Simulation summary

Formula	Space group	Method	B0 [GPa]
HgCu2TeI2	P3_1, trigonal	r2SCAN+rVV10	36
Ta2PdTe4	P-3m1	r2SCAN+rVV10	49
Hf7Ca3C7O3	P4/mmm, tetragonal	r2SCAN	190
lead cadmium iodide (PbCdI4)	Pnma, orthorhombic	r2SCAN+rVV10	12